MoReS4, sheet by DFT-LDA => work function 4.65 eV